First-principles data

r²SCAN gives Mg8Pt in I4/mmm, tetragonal a hyperbolic window width of 0.00 eV and an average interband contribution to Im(ε) in the 800–2500 nm range of 54. HSE gives sodium hexafluorogallate in P2_1/c, monoclinic a theoretical minimum direct band gap of 8.66 eV and a theoretical band gap with SOC of 8.59 eV. r²SCAN predicts that Cr3NiB6 in Amm2, orthorhombic has a logarithmic volume derivative of the magnetic moment of 2.77 and a bulk modulus of 237 GPa. r²SCAN predicts that Rb2KPuF6 in C2/m, monoclinic has an energy separation to the next valence band of the same spin of 0.17 eV. r²SCAN gives Pd3CuAu in C2/c a mean Bader atomic volume of palladium of 15.2 Å^3, a mean Bader atomic volume of copper of 11.3 Å^3 and a mean Bader atomic volume of gold of 17.3 Å^3. r²SCAN+rVV10 gives Sr2AcUS6 in P2_1/c, monoclinic a formation energy per atom of -2.15 eV atom⁻¹. r²SCAN predicts that ScCu3Ga2 in P6_3/mmc, hexagonal has a closest Cu–Ga contact distance of 2.45 Å and a closest Sc–Cu contact distance of 2.73 Å. r²SCAN+rVV10 gives Y6AuTe3S2 in C2/m, monoclinic a Te 5p orbital occupancy per atom of 4.5, a centre of gravity of the occupied Te 5p states with respect to the Fermi energy of -4.18 eV, a S 3p orbital occupancy per atom of 4.7 and a centre of gravity of the occupied S 3p states with respect to the Fermi energy of -5.29 eV.